At the r²SCAN+SOC level, YTlGeCl6 in P312 shows a direction-averaged hole mass mh (harmonic mean) of 1.963 m0. According to DFT (PBEsol), monoclinic Ga2O7Si2 in C2/m has a direction-averaged hole mass mh (harmonic mean) of 1.540 m0, a Voigt–Reuss–Hill shear modulus of 60.83 GPa, a Hill-averaged Young's modulus of 164.4 GPa, a Poisson's ratio νH in the Hill approximation of 0.351 and an aggregate compressional wave velocity VP of 7.704 km s⁻¹. At the PBEsol+D3(BJ) level, rhombohedral HgMgO2 in R-3m shows a direction-averaged hole mass mh (harmonic mean) of 1.278 m0, an elastic tensor component C11 of 157.7 GPa, an elastic tensor component C12 of 53.73 GPa, an elastic tensor component C13 of 63.10 GPa and an elastic tensor component C33 of 441.4 GPa. According to DFT (r2SCAN), Mg2SnSiAs4 in I-4 has a direction-averaged hole mass mh (harmonic mean) of 0.299 m0. At the hybrid DFT (HSE06) level, monoclinic Ag3Br3Fr2I2 in C2/m (remark: doubtful) shows a direction-averaged hole mass mh (harmonic mean) of 5.829 m0. At the DFT (r2SCAN) level, orthorhombic Ba2BiKO5 in Immm (remark: doubtful) shows a direction-averaged hole mass mh (harmonic mean) of 1.856 m0. At the DFT (r2SCAN) level, MgInAlSe3S in P1 (remark: doubtful) shows a direction-averaged hole mass mh (harmonic mean) of 1.058 m0. At the DFT (r2SCAN) level, tetragonal AuCs5O2S in P4/mmm (remark: doubtful) shows a direction-averaged hole mass mh (harmonic mean) of 1.897 m0. At the r²SCAN+rVV10+SOC level, Rb2ThCl4IBr in Cm (remark: doubtful) shows a direction-averaged hole mass mh (harmonic mean) of 3.706 m0. At the DFT (PBEsol) level, hexagonal AsBeK in P-6m2 shows a direction-averaged hole mass mh (harmonic mean) of 0.372 m0, a Voigt–Reuss–Hill shear modulus of 31.67 GPa, a Hill-averaged Young's modulus of 75.94 GPa, an elastic tensor component C11 of 125.0 GPa and an elastic tensor component C12 of 29.22 GPa. According to DFT (r2SCAN), rhombohedral Al2CO in R-3m has a direction-averaged hole mass mh (harmonic mean) of 0.621 m0 and a ΔE relative to P-4m2 of -18.99 meV/atom. At the DFT (r2SCAN) level, K3H2Cl in P-3m1 (remark: doubtful) shows a direction-averaged hole mass mh (harmonic mean) of 4.509 m0. At the optPBE-vdW level, Cd2Be3STe4 in R3m shows a direction-averaged hole mass mh (harmonic mean) of 0.383 m0. At the DFT (PBEsol) level, orthorhombic ClLiO2 in Cmcm (remark: doubtful) shows a direction-averaged hole mass mh (harmonic mean) of 5.136 m0. At the LAK level, cubic Li3NaS4Ti in P-43m shows a direction-averaged hole mass mh (harmonic mean) of 1.892 m0. At the DFT (r2SCAN) level, rhombohedral Al2C3N6 in R-3c shows a direction-averaged hole mass mh (harmonic mean) of 1.335 m0. According to BEEF-vdW, trigonal F6NiPb2 in P-3 has a direction-averaged hole mass mh (harmonic mean) of 5.571 m0, a Voigt–Reuss–Hill shear modulus of 21.35 GPa, a Hill-averaged Young's modulus of 55.65 GPa, an elastic tensor component C11 of 87.00 GPa, an elastic tensor component C12 of 36.97 GPa and an elastic tensor component C13 of 29.76 GPa. At the DFT (r2SCAN) level, tetragonal Ga2SSe2 in I41md shows a direction-averaged hole mass mh (harmonic mean) of 0.450 m0. At the AM05+U level, PbZn3S4 in P-43m shows a direction-averaged hole mass mh (harmonic mean) of 0.792 m0. At the hybrid DFT (HSE06) level, tetragonal BeGeOs in I4mm (remark: doubtful) shows a direction-averaged hole mass mh (harmonic mean) of 0.252 m0. According to LDA (VWN), Ca4P2IBr in P2/m has a direction-averaged hole mass mh (harmonic mean) of 0.729 m0. According to DFT (r2SCAN), rhombohedral BaO8Sr2V2 in R3m has a direction-averaged hole mass mh (harmonic mean) of 2.373 m0 and a largest normal-mode wavenumber at the simulation cell's Brillouin-zone center of 912.5 cm-1. At the OFR2 level, tetragonal As2Mg2NaRb in P4mm (remark: doubtful) shows a direction-averaged hole mass mh (harmonic mean) of 0.646 m0. At the DFT (PBEsol) level, tetragonal CuIn2LiTe4 in I-42m shows a direction-averaged hole mass mh (harmonic mean) of 0.164 m0, a Voigt–Reuss–Hill shear modulus of 15.29 GPa, a Hill-averaged Young's modulus of 40.36 GPa, an elastic tensor component C11 of 51.09 GPa and an elastic tensor component C12 of 30.96 GPa.